the barium nickel indium oxide BaNi4InO7 [F-43m] (spin arrangement: tetrahedral) was studied in DFT (LDA), where its largest spin moment on one atom equals 0.941 μB.
Within DFT (r2SCAN), the hafnium zirconium platinum antimonide Hf3Zr3PtSb2 [P-62m] (biaxially strained by +0.5% in the (11-20) plane) is found to have a density of states within about 0.2 eV of the Fermi level of 0.573 states/eV per atom, an energy relative to the unstrained cell of 0.767 meV/atom and a mean in-plane stress, positive in tension of 1.113 GPa.